First-principles data

| Crystal | Symmetry | Functional | Result |
|---|---|---|---|
| pyrochlore Sn$_{2}$Dy$_{2}$O$_{7}$ | - | r2SCAN meta-GGA | density 8.00 g/cm3; energy above the convex hull of competing phases -71 meV atom⁻¹ |
| Ta$_{16}$CrZn$_{7}$O$_{48}$ | Cmmm, no. 65 | r²SCANh | calculated energy band gap 0.8 eV |
| Pt$_{3}$Co$_{4}$ | Cmmm, no. 65 | r2SCAN meta-GGA | modulus of rigidity 94 GPa; elastic modulus 248 GPa |
| BiGd$_{3}$O$_{6}$ | C2/m, no. 12 | HSE06 hybrid DFT | calculated smallest direct band-gap energy E$_{g}$,dir 3.09 eV |
| V$_{2}$MgO$_{6}$ | P$\bar{1}$, no. 2 | r²SCAN+U | incompressibility 25 GPa |
| PtTe$_{15}$O$_{48}$ | R$\bar{3}$, no. 148 | r²SCANh | E$_{f}$ -0.8 eV atom⁻¹ |
| TaZrSi$_{4}$ | F222, no. 22 | r2SCAN meta-GGA | density 6.92 g/cm3; energy above the convex hull of competing phases 82 meV atom⁻¹; cohesive energy per atom 5.85 eV atom⁻¹; D(E$_{F}$) 0.19 per eV per atom |
| BaPbScTaO6 | R3m | r2SCAN meta-GGA | density 7.98 g/cm3; cohesive energy per atom 6.41 eV atom⁻¹ |
| Zn$_{2}$Cs$_{6}$O$_{5}$ | Cm, no. 8 | r²SCAN+rVV10 | volume 25 Å^3/atom |
| ZnNi3O4 | Pm-3m | r²SCAN+U | total magnetic moment per atom 0.0 μ_B/atom |
| Bi$_{5}$As$_{11}$O$_{23}$ | P1, no. 1 | r²SCAN+rVV10 | total magnetic moment per atom 0.0 μ_B/atom |
| GeOsSe | Pmn21 | r2SCAN meta-GGA | E$_{f}$ -0.2 eV atom⁻¹ |